{"compound": "Ti2AlC MAX phase", "space_group": "P63/mmc", "system": "(10-10) surface, 5.3 Å film", "method": "DFT (PBEsol)", "remark": "doubtful: it includes the strain energy of another functional's geometry", "surface energy [J/m²]": 2.79}
{"compound": "Ta4SeS", "space_group": "P4mm", "system": "(110) surface, 7.1 Å film", "method": "PET-MAD-S 1.6 (machine-learned potential)", "surface energy [J/m²]": 1.55}
{"compound": "NiHg2CdPb2", "space_group": "R-3m", "system": "(11-20) surface, 7.0 Å film", "method": "DFT (PBEsol)", "surface energy [J/m²]": 0.54}
{"compound": "Ca2HN", "space_group": "P-3m1, trigonal", "system": "(10-10) surface, 12.0 Å thick", "method": "DFT-LDA", "remark": "doubtful: it includes the strain energy of another functional's geometry", "surface energy [J/m²]": 0.96}
{"compound": "PdSeTe", "space_group": "P3m1, trigonal", "system": "(11-20) surface, 5.9 Å thick", "method": "r2SCAN meta-GGA", "surface energy [J/m²]": 0.64}
{"compound": "Zintl phase NaTl", "system": "(001) surface, 13.4 Å thick", "method": "DFT (PBE)", "surface energy [J/m²]": 0.34}
{"compound": "cristobalite-type GeO2", "space_group": "P4_12_12, tetragonal", "system": "(100) surface, 7.5 Å thick", "method": "DFT (PBEsol)", "surface energy [J/m²]": 0.41}
{"compound": "Co2CuTa", "space_group": "P3m1, trigonal", "system": "(11-20) surface, 5.3 Å thick", "method": "r2SCAN meta-GGA", "remark": "doubtful: it includes the strain energy of another functional's geometry", "surface energy [J/m²]": 1.75}
{"compound": "Al2As3Ga", "space_group": "Imm2, orthorhombic", "system": "(100) surface, 12.1 Å thick", "method": "DFT (PBEsol)", "surface energy [J/m²]": 0.78}
{"compound": "cubic BH4Rb", "space_group": "F-43m, cubic", "system": "(001) surface, 17.4 Å thick", "method": "PET-OMAD-S+D3(BJ) (machine-learned potential)", "surface energy [J/m²]": 0.23}
{"compound": "HfO4Zr", "space_group": "P2_1/c, monoclinic", "system": "(001) surface, 8.1 Å thick", "method": "PET-OMat-S (machine-learned potential)", "surface energy [J/m²]": 1.36}
{"compound": "KSb", "space_group": "P2_1/c, monoclinic", "system": "(010) surface, 14.2 Å thick", "method": "DFT (PBE)", "surface energy [J/m²]": 0.33}
{"compound": "CaClPSr", "space_group": "P4/mmm, tetragonal", "system": "(110) surface, 12.1 Å thick", "method": "revPBE+D3(BJ)", "remark": "doubtful: it includes the strain energy of another functional's geometry", "surface energy [J/m²]": 0.55}
{"compound": "MoSi6W2", "space_group": "C222, orthorhombic", "system": "(001) surface, 19.8 Å thick", "method": "DFT (PBE)", "remark": "doubtful: it includes the strain energy of another functional's geometry", "surface energy [J/m²]": 1.97}
{"compound": "BNi2", "space_group": "I4/mcm, tetragonal", "system": "(100) surface, 7.4 Å thick", "method": "DFT-LDA", "surface energy [J/m²]": 3.39}
{"compound": "Fe2InSb", "space_group": "P2_1, monoclinic", "system": "(100) surface, 10.0 Å thick", "method": "PET-OMat-S (machine-learned potential)", "surface energy [J/m²]": 0.36}